Simulation summary

Within MACE-MPA-0 (machine-learned potential), the La-Li-Bi compound La₃Li₃Bi₄ (I4̄3d) is found to have a shear modulus (Hill average) of 29.64 GPa, a Young's modulus (Hill average) of 71.57 GPa, an elastic constant C11 of 83.21 GPa, an elastic constant C12 of 19.56 GPa, an elastic constant C44 of 28.26 GPa and a Poisson's ratio (Hill average) of 0.207.
the Hf-In compound Hf₅In (Cmmm) was studied in MS-PBEl, where its density of states within about 0.2 eV of the Fermi level equals 1.089 states/eV per atom.